formula & space group & system & functional & remark & result \\
\hline
Sr5Ge2N6 & C2/c & - & r2SCAN+rVV10 & - & hole mass in the lightest direction 0.88 mₑ; hole mass in the heaviest direction 6.70 mₑ; distance from the holes' edge to the other spin's 0.00 eV; holes' distance to the next band at their edge 0.27 eV \\
ZnBeSe2 & I-42d & - & HISS & - & calculated band gap by HISS 3.92 eV; calculated excess of the least direct gap over the band gap by HISS 0.00 eV \\
AgGaTeS & Cc & - & derived from HSE06, and from the study of doping limits (r2SCAN, against HSE06's band edges) & - & span between the two doping limits 1.18 eV \\
LaNdSe3 & Pnma & - & derived from a search for surface states (r2SCAN+rVV10) & 4f levels left out & share of the crystal's semilocal gap that the face keeps 100 % \\
CsLuZnS3 & Cmcm & - & r2SCAN+rVV10 & - & volume 26 Å³ per atom \\
copper iron gallium oxide (Cu8FeGa7O16) & P1 & - & HSEsol & - & formation energy -1.3 eV per atom \\
Ga2Se5 & C2 & (20-1) surface & r2SCAN+rVV10 & - & ionization potential 5.5 eV \\
CuAu-I ordered In0.5Ga0.5As & P-4m2 & - & DFT-HSE06 & - & complexity factor of the holes in HSE06 0.7; hole mass in HSE06, in the lightest direction 0.36 mₑ; hole mass in HSE06, in the heaviest direction 0.50 mₑ; least vertical distance from the holes' band to the next, near its edge, in HSE06 0.08 eV; assured complexity factor of the holes in HSE06 0.7; assured density-of-states mass of the holes in HSE06 0.31 mₑ \\
Ti-Zn compound TiZn & Fd-3m & - & DFT-r2SCAN & - & formation energy -0.2 eV per atom \\
rocksaline MgMoN2 & - & vacancy: N & r2SCAN, with the LDA for the positron & - & positron lifetime in the perfect crystal 114 ps; share of the positron within 2 Å of the missing N 26 % \\
aluminum hafnium nitride (AlHf4N3) & P63/mmc & neutral Al vacancy, Al-rich chemical potentials & DFT-r2SCAN & - & formation energy 3.0 eV \\
lanthanum zinc oxide (La2Zn2O5) & C2/c & - & DFT-HSE06 & - & calculated least direct gap 4.09 eV \\
Ta4Nb8O28BrF3 & Cmmm & (011) surface & DFT-r2SCAN & perhaps lowered by a distortion & surface energy 0.8 J/m² \\
KTl2BS3 & P21/m & - & r2SCAN+rVV10 & - & formation energy -0.8 eV per atom \\
Rb3SmP2S8 & P21 & - & r2SCAN+rVV10 & - & density 3.25 g/cm³; energy above competing phases -47 meV/atom \\
Ag2HgSiTe4 & I-42m & interstitial Be & r2SCAN, against HSE06's band edges & - & defect's donor level, below the conduction-band bottom 0.07 eV; defect's deepest level, from the nearer band edge 0.07 eV \\